1. LaTi2AlO6 (Pmc21), neutral O vacancy (site 1 of 4), 40-atom cell: BEEF-vdW density of states within about 0.4 eV of the Fermi level 0.518 states/eV per atom
2. Au7AgIn6Sn2 (Pmm2), zinc atom occupying a tin lattice site (next to 2 Ag and 5 Au), substitution level 1/4: HSE substitution energy -0.1 eV
3. HgSe (Pnma), sheet, 1 layer: HLE16 ionization energy 6.8 eV; vs experimental value: HgSe (F-43m): ionisation energy = 5.8 eV (photoelectric threshold)
4. Pt5In (Cmmm), (010) surface, 17.9 Å film: r²SCAN density of states within about 0.2 eV of the Fermi level 0.878 states/eV per atom
5. TiSnPtSe6 (P312): HSE computed smallest direct gap 1.145 eV, hole mass (harmonic mean over directions) 0.559 m_e
6. KNaPuCl6 (Cm): LDA+U net moment 0.4 μB/atom
7. Ca2RhPd3Ge4 (P-4m2), neutral palladium vacancy (4-fold site), supercell size: 40 atoms: MS2 density of states within about 0.4 eV of the Fermi level 0.446 states/eV per atom
8. Y5Sn3 (P63/mcm), strontium atom occupying an yttrium lattice site (15-fold site), substitution level 1/20: HSEsol density of states within about 0.4 eV of the Fermi level 0.463 states/eV per atom